Computed values

r2SCAN molecular dynamics predicts that one impact of a neutral 25 eV Ar atom on bare monoclinic HfO2(-111) (incident at 75° from the normal, on a line that passes 1.67 Å from Hf 0.9 Å below the top and 1.94 Å from O 0.4 Å below the top, slab at 0 K) (remark: the total energy wasn't well conserved; one trajectory, not a mean) has a maximum recoil energy of any O target atom of 0.37 eV and a maximum recoil energy of any Hf target atom of 0.38 eV.